| Compound | Symmetry | System | Functional | Remark | Result |
|---|---|---|---|---|---|
| φ-AgIn₂ | I4/mcm | DFT-r2SCAN optimised crystal structure | r2SCAN + SOC | - | ballistic conductance per area (across the (001) plane) 0.795 ×10¹⁵ S/m²; ballistic conductance per area (across the (100) plane) 0.790 ×10¹⁵ S/m²; ballistic conductance per area (across the (110) plane) 0.729 ×10¹⁵ S/m²; ballistic conductance per area (across the (101) plane) 0.762 ×10¹⁵ S/m²; ballistic conductance per area (across the (111) plane) 0.779 ×10¹⁵ S/m² |
| a-Al₂O₃ on a-InGa₃Zn₂O₈ | - | O atom (bonded to 2 Ga at 1.88 to 1.89 Å and 1 In at 2.07 Å; 1.1 Å into the amorphous InGa3Zn2O8 from the interface) in a stack | HSE06 ΔSCF | atoms' shifts narrowly missed their lab check; one small model of the interface | core-level O 1s binding-energy shift (relative to the mean line inside the amorphous InGa3Zn2O8) -0.08 eV |
| hydrogen interstitial in melt-quenched amorphous InGaZnO₄ (3 K/ps) | - | site-averaged | r2SCAN + transition-state theory | a learned potential made the glass; not checked against measurements | log10 of the lowest-barrier hop's rate per second (charge +1, the proton moves to another O, at 100 °C) 5.2; log10 of the lowest-barrier hop's rate per second (charge +1, the proton moves to another O, at 250 °C) 7.4; log10 of the lowest-barrier hop's rate per second (charge +1, the proton moves to another O, at 400 °C) 8.5 |
| gas-phase dissociation Ir(CO)(PMe3) → Ir(CO) + PMe3 | - | - | B2GP-PLYP-D3(BJ)//ωB97X-D3(BJ) | not checked against measurements | bond dissociation energy at 0 K 2.51 eV |
| Al3Sc | Pm-3m | Si on Al's site at the antiphase boundary on (111), with a shift of 1/2[1-10] | PBEsol on rescaled r2SCAN geometries (VASP) | not checked against measurements | segregation energy (on the site nearest the fault plane, negative if bound) -0.131 eV |
| the reaction SiBr* → Br* + Si* on Si-terminated hexagonal MoSi2(10-11) | - | - | harmonic transition-state theory on r2SCAN+rVV10//rev-vdW-DF2 | the same calculation in rev-vdW-DF2 missed its lab check on barriers; the surface itself rearranges | log10 of the backward rate constant in s⁻¹ (300 °C, per site at unit coverages) 3.6 |
| transition state of the gas-phase reaction HfCpCl3 + Si(NH2)4 → Hf(NH2)Cl3 + Si(NH2)3(cyclo[CHCHCHCHCH]) | - | singlet path, step 1 of 2; second reactant: a molecular model of an amino group; surface modeled: silicon nitride | ωB97X-D3(BJ) | another of the model's groups binds in the highest saddle, which may lie too low | Si-C distance (bond that the reaction forms) 2.38 Å; Si-C Mayer bond order (bond that the reaction forms) 0.38 |
| am-Ga₂O₃ | - | Ga atom (bonded to 5 O; 3.69 Å from the defect) at interstitial H (charge -1; as H on metal; nearest metals Ga at 1.6 Å, Ga at 2.8 Å, Ga at 2.9 Å, Ga at 3.0 Å and Ga at 3.2 Å) | LAK on r2SCAN geometries | such values missed their lab check; a learned potential made the glass; usually not the lowest form at this charge | quadrupole coupling C_Q of ⁷¹Ga -9.8 MHz |
| WOCl₄(ads) on Si-terminated WSi₂(112), tetragonal phase | - | - | rev-vdW-DF2 | some starts fell apart, so it may be short-lived | shortest bond from adsorbate W to surface Si 2.53 Å; shortest bond from adsorbate W to surface W 3.40 Å; shortest bond from adsorbate Cl to surface Si 2.17 Å; shortest bond from adsorbate O to surface Si 1.75 Å; longest W-Cl bond length within the adsorbate 2.78 Å; W-O bond length within the adsorbate 1.84 Å |
| monoclinic HfO2 | P21/c | interstitial Ti, charge -1, spin 1/2, about C1 symmetry, nucleus: O with 4 Hf at 2.10 to 2.25 Å, 3.24 Å from the atom with the most spin | DFT-HSE06 | - | net p spin on the atom (in its PAW sphere) 0.014 electrons |
| gas-phase dissociative ionization e⁻ + Ru(EtCp)2 → Ru(EtCp) + EtCp⁺ + 2 e⁻ | - | - | B2GP-PLYP-D3(BJ)//ωB97X-D3(BJ) | not checked against measurements; a ground state's spin is unsure | thermochemical threshold energy at 0 K 14.12 eV |
| the third transition state in the aqueous cleavage of the Si-N bond of Si(NH2)3-NHSi(CH3)3 (a cluster model of SiCN) by H3PO4 | - | 3 further explicit waters, etchant at 1 mol/L, associative path; at this point: H transfer | ωB97M-V/SMD//B3LYP-D4 | - | Si-N Wiberg bond order (bond to the leaving group) 0.45; intrinsic atomic orbital charge on the central Si 1.74 e; intrinsic atomic orbital charge on the leaving N -0.91 e |
| surface decomposition of HCN* to CN* + H* on the Si termination of Mo₃Si(110) | - | - | RPBE//rev-vdW-DF2 | - | activation barrier from the adsorbed reactant 0.78 eV; energy of the transition state relative to the gas-phase reactant 0.11 eV |
| amorphous In-Ga-Zn oxide (In:Ga:Zn = 10:1:1) | - | In atom (bonded to 5 O; to 6 O without the defect; 2.63 Å from the defect) at an O vacancy (charge +2; the missing O was bonded to 3 In and 1 Zn; nearest metals In at 2.5 Å, In at 2.5 Å, In at 2.6 Å, Zn at 2.7 Å and In at 3.3 Å) | DFT-r2SCAN | such values missed their lab check, which had only other elements; a learned potential made the glass | quadrupole coupling C_Q of ¹¹⁵In 265 MHz; field-gradient asymmetry η 0.48 |
| N_O in amorphous In-Zn oxide (In:Zn = 5:1) | - | O site with Zn–O = 1.90 Å and In–O = 2.09, 2.22 Å before defect formation | HISS | a learned potential made the glass; not checked against measurements, and a related check on crystals missed; a single hole may be bound too weakly; one site in one model | transition level below conduction band (+1/0) 0.49 eV; transition level below conduction band (0/-1) -0.15 eV; transition level above valence band (+1/0) 2.43 eV; transition level above valence band (0/-1) 3.08 eV |
| gas-phase dissociative electron attachment e⁻ + Mo(MeCp) → Mo⁻ + MeCp | - | - | CCSD(T)//ωB97X-D3(BJ) | not checked against measurements | thermochemical threshold energy at 0 K 1.57 eV |
| tetragonal (P42/nmc) HfO₂ co-doped with Y on 3.12% and Gd on 3.12% of the cation sites, with compensating vacancies on 1.56% of the O sites | - | 0 GPa, Hf₃₀YGdO₆₃ quasirandom supercell, single configuration | DFT-HSE06 | not checked against measurements; the tetragonal cell is distorted, and is tetragonal only on average | shortest edge of the pseudocubic cell 5.083 Å; middle edge of the pseudocubic cell 5.104 Å; longest edge of the pseudocubic cell 5.183 Å |
| free pair of neutral helium and iodine atoms | - | lowest state found, E(AB) − E(A) − E(B) | scalar-relativistic ωB97M-V | not checked against measurements | interaction energy (1.4 Å apart) 6.465 eV; interaction energy (1.5 Å apart) 4.675 eV; interaction energy (1.6 Å apart) 3.387 eV; interaction energy (1.8 Å apart) 1.771 eV; interaction energy (2 Å apart) 0.910 eV; interaction energy (2.2 Å apart) 0.454 eV |
| α-quartz silica | - | tellurium-on-oxygen substitution, net magnetization 1 μB (q = +3), 2 μB (q = +2) | DFT-r2SCAN | it has rearranged away from the named sites; a lower electronic state was found; an unsure charge correction; one charge would lose its carrier to a band; such energies were too low in their lab check | vertical emission energy if radiative (electron capture at charge +3) 4.64 eV; vertical photoionization energy (hole release from charge +3) 1.97 eV |
| gaseous bis(1-dimethylamino-2-methyl-2-propoxo)germanium (Ge(dmamp)2) | - | C atom (bonded to 2 H, N and C; C-N 1.47 Å, C-C 1.56 Å), isolated molecule | r2SCAN+rVV10 | - | shortest bond length C-H 1.09 Å; longest bond length C-H 1.10 Å |
| Li-Ag-In compound Li₂AgIn | F4̄3m | DFT-r2SCAN optimised crystal structure | r2SCAN + SOC | - | mean Fermi velocity 11.2 ×10⁵ m/s |
| silicon (Si) | Fd3̄m | substitutional In on the Si site at the 90° Shockley partial dislocation, Burgers vector 1/6⟨112⟩, line along ⟨110⟩, glide plane (111), core structure: glide set, with the double-period reconstruction, one defect per 15.4 Å of line | HSE06 on r2SCAN geometries | the same calculation in r2SCAN missed its lab check | binding energy to the dislocation (positive if they attract, charge -1) 0.77 eV; binding energy to the dislocation (positive if they attract, charge 0) 0.76 eV |
| monoclinic zirconia | P2₁/c | molybdenum-on-zirconium substitution, net magnetization 1 μB (q = +1), 2 μB (q = 0) | HSE06 + one-dimensional multiphonon theory | the host also self-traps holes; from an extrapolated curve; such values missed their lab check badly, and real capture can be far faster | direct multiphonon capture cross-section at 300 K (hole capture at charge 0) 7.5e-22 cm²; direct multiphonon capture cross-section at 150 K (hole capture at charge 0) 2.1e-22 cm²; direct multiphonon capture cross-section at 450 K (hole capture at charge 0) 4.7e-21 cm²; direct multiphonon capture coefficient at 300 K (hole capture at charge 0) 4.8e-15 cm³/s; activation energy of the capture cross-section near 300 K (hole capture at charge 0) 0.09 eV |
| gas-phase reaction InMe2(GeH3) → InMe2 + GeH3 | - | - | ωB97M(2)//PBE0-D3(BJ) | not checked against measurements | bond dissociation enthalpy at 298 K 258.2 kJ/mol |
| rutile TiO2 with 1 La for Ti and 1 interstitial H in 16 formula units | - | lowest arrangement found, stress-free, space group P1, the ideal rutile cell's axes a ≤ b | PBEsol on r2SCAN+rVV10 geometries | not checked against measurements; the rutile cell is partly reconstructed; the rutile cell can't hold a distortion that may lower it | mean Born effective charge of O along a -2.93 e; mean Born effective charge of O along b -2.94 e; mean Born effective charge of O along c -3.51 e; mean Born effective charge of H along a 0.86 e; mean Born effective charge of H along b 0.53 e; mean Born effective charge of H along c 0.41 e |
| one Rh atom on free-standing monolayer 1H-MoSe2 with two Se vacancies, one in each face and as close as they can be | - | - | RPBE on r2SCAN+rVV10 geometries | the same calculation in r2SCAN+rVV10 missed its lab check | binding energy (at its deepest site, against the free atom, positive if bound) 3.84 eV; energy relative to an adatom on the pristine sheet (at its deepest site) -1.73 eV |
| [Pt(CH₃N₅)(OH)(H₂O)₂]+ in aqueous media | - | square planar, singlet, ligand bound by 1 ring N, protonated at ring N; ligand, in any protonation state: 5-aminotetrazolate | B3LYP-D4/C-PCM with no outer waters | - | O-H bond length of the most positive H 0.975 Å; zero-point energy 343.1 kJ/mol; coordination number of Pt 4 |
| w-aluminum nitride | - | iridium-on-aluminum substitution, defect charge +2, conc. 1E20 cm-3, w/o free-carrier scattering, directional avg. | PBEsol (partly with r2SCAN force constants) + T-matrix and Boltzmann transport | the same calculation in r2SCAN missed its lab check on dopants that give free carriers; the defect's scattering is probably a little low; from a small supercell, whose images affect the defect strongly | lattice thermal conductivity at 300 K (with only the defect's force-constant change) 174 W/(m K) |
| the gas-phase oxidative addition Co(CH2CHCH2)(CO)2 + SiH2Cl2 → Co(CH2CHCH2)(SiH2Cl)Cl(CO)2 | - | - | ωB97M-V//ωB97X-D3(BJ) | this method missed its lab check on activation energies | activation enthalpy at 298 K (from separated reactants, singlet path) 50.4 kJ/mol |
| gaseous HfCp2Br2 | - | name: dibromobis(cyclopentadienyl)hafnium | binary-encounter-Bethe (BEB) theory on Hartree-Fock orbitals with an ωB97M-V threshold | not checked against measurements; Hartree-Fock's electronic state may differ from DFT's | peak total electron-impact ionization cross section 32.5 Å²; electron energy at the peak of the ionization cross section 70 eV |
| the gas-phase dissociative ionization e⁻ + SnH3Cl → SnH2Cl + H⁺ + 2 e⁻ | - | - | r2SCAN-D4//ωB97X-D3(BJ) | not checked against measurements | thermochemical threshold energy at 0 K 16.63 eV |
| a-GaZnO (Ga:Zn = 1:5) | - | O atom (bonded to 1 Ga and 3 Zn; 3.56 Å from the defect) at an O vacancy (charge 0; the missing O was bonded to 4 Zn; nearest metals Zn at 1.6 Å, Zn at 1.7 Å, Zn at 1.7 Å, Zn at 1.9 Å and Zn at 3.7 Å) | HSE06 on r2SCAN geometries | such values missed their lab check; a learned potential made the glass | quadrupole coupling C_Q of ¹⁷O -3.13 MHz |